Computed values

Q: What does r2SCAN+rVV10 give for ScNaFr2At6 (space group Fm-3m)?
A: The energy above the convex hull is 24 meV atom⁻¹, the ρ is 6.42 g/cm^3 and the E_form (SOC) is -1.222 eV/atom.

Task: estimate the r2SCAN+U result for Cu2K3F7 (space group I4/mmm).
Answer: ⟨V_Bader⟩(K) 18.5 Å^3, ⟨V_Bader⟩(Cu) 8.5 Å^3 and ⟨V_Bader⟩(F) 14.1 Å^3

Task: estimate the r2SCAN+rVV10 result for Bi3SBr7 (space group P3m1).
Answer: ΔE(VB1–VB2) 0.00 eV

Task: estimate the r2SCAN meta-GGA result for CuBiSrOSe2 (space group P2_1/m).
Answer: abs(C_Q) for Bi 410 MHz, highest ν_NQR(Bi) 67.9 MHz, Cu-site V_zz -1.87 ×10²¹ V/m², η_Q(Cu) 0.78, abs(C_Q) for Cu 9.96 MHz and highest ν_NQR(Cu) 5.46 MHz

Q: What does r2SCAN+U+rVV10 give for Fe2NaRbCl8 (space group C2/m)?
A: The Rb-site V_zz is -4.17 ×10²¹ V/m², the η_Q(Rb) is 0.76, the abs(C_Q) for Rb is 13.5 MHz, the highest ν_NQR(Rb) is 7.36 MHz, the Na-site V_zz is -0.28 ×10²¹ V/m² and the η_Q(Na) is 0.05.

Q: What does r2SCAN meta-GGA give for InAu2PtBa8 (space group P2/m)?
A: The maximum ρλ over the transport axes is 50.6 ×10⁻¹⁶ Ω m² and the current spin polarisation P is -16 %.

Q: What does r2SCAN+rVV10 give for SnAg2NaF8 (space group P2/m)?
A: The Ag 4d orbital occupancy per atom is 9.6, the band center ε_4d − E_VBM of occupied Ag states is -1.71 eV, the Sn 5s orbital occupancy per atom is 0.5, the band center ε_5s − E_VBM of occupied Sn states is -8.10 eV, the Sn 5p orbital occupancy per atom is 0.7 and the band center ε_5p − E_VBM of occupied Sn states is -5.73 eV.

Task: estimate the r2SCAN meta-GGA result for TiZnLa2O6 (space group R-3).
Answer: mean Bader charge on lanthanum atoms 2.15 e, mean Bader charge on zinc atoms 1.37 e, mean Bader charge on titanium atoms 2.31 e and mean Bader charge on oxygen atoms -1.33 e